| formula | space group | method | bulk elastic modulus [GPa] |
|---|---|---|---|
| Mn3Co4Ga5 | P2/m | DFT (r2SCAN) | 131 |
| monoclinic Li$_2$V$_3$O$_5$ | C2/m | r2SCAN+U | 153 |